DFT results

threefold vacancy beside Ti in HfO2 at Δμ(O) = −3 eV / HSE06 hybrid DFT / trap depth Et for the first electron: 2.48 eV / first-electron relaxation energy: 1.05 eV / effective electron correlation energy U: 0.724 eV / E_bind: 0.527 eV